{"compound": "hexagonal CsLaTe2", "space_group": "No. 194", "method": "SevenNet-0 (machine-learned potential)", "compression modulus [GPa]": 20}
{"compound": "orthorhombic Rh3CuZn2", "space_group": "No. 65", "method": "PET-OMat-S (machine-learned potential)", "remark": "without LO-TO splitting", "ω_max(Γ) [1/cm]": 238}